Task: estimate the r2SCAN+rVV10 result for monoclinic Cs₆Ho₂₁S₃₄Cl (C2/m).
Answer: effective electron mass at 11° to the [101] direction 0.55 mₑ, electron effective mass along b 0.62 mₑ and effective electron mass at 9° to the [101̄] direction 0.67 mₑ

Q: What does r2SCAN+rVV10 give for monoclinic Ba₂NiSb₂ (C2/m)?
A: The shortest Ni–Sb distance is 2.48 Å and the shortest Ba–Sb distance is 3.50 Å.

Task: estimate the r2SCAN+U+rVV10 result for monoclinic NiSb₂F₈·6H₂O (P2₁/c).
Answer: Bader volume averaged over Ni sites 9.0 Å^3, Bader volume averaged over Sb sites 18.6 Å^3, Bader volume averaged over O sites 16.1 Å^3, Bader volume averaged over H sites 1.6 Å^3 and Bader volume averaged over F sites 14.7 Å^3

Q: What does r2SCAN+U give for orthorhombic Cu₂GaF₆ (Pnnm)?
A: The Bader volume averaged over Cu sites is 10.9 Å^3, the Bader volume averaged over Ga sites is 6.5 Å^3 and the Bader volume averaged over F sites is 13.9 Å^3.

Q: What does r2SCAN+rVV10 give for monoclinic MgIrBr₆ (C2/m)?
A: The calculated minimum vertical gap between the valence and conduction bands is 0.14 eV.

Q: What does r2SCAN give for Hf3VZn8 (R3m)?
A: The cell volume per atom is 16 Å³ per atom.

Task: estimate the r2SCAN result for YAuZn (P-62m).
Answer: ε″ (interband, 3 eV) 8.5 and ε″ (interband, 5 eV) 6.9

Task: estimate the r2SCAN result for orthorhombic ZrFeGa (Imma).
Answer: bare conduction-electron plasma energy Ep 3.76 eV, minimum Drude plasma frequency over polarization directions 2.97 eV, position of the lowest plasmon resonance 17.25 eV, solar absorptivity of the opaque material 44 %, T_lum (film thickness 10 nm) 25 % and width of the hyperbolic frequency range 0.00 eV

Q: What does r2SCAN+rVV10 shifted to the HSE06 gap give for Ca2InAlSe5 (Cmc21)?
A: The RI at 589 nm (along a) is 2.84, the refractive index along the b axis at 589 nm is 2.82 and the n (E ∥ c, λ = 589 nm) is 2.91.

Task: estimate the r2SCAN+rVV10 result for C16H22N4NiO10S2 (P-1).
Answer: mh* (4° from a) 46 mₑ

Task: estimate the r2SCAN result for tetragonal NiAl₃ (P4₂/n).
Answer: density of states at the Fermi energy 0.35 per eV per atom

Task: estimate the r2SCAN+rVV10 result for tetragonal CsTlTe₂Se₄ (I4̄2m).
Answer: formation energy from the elements -0.4 eV per atom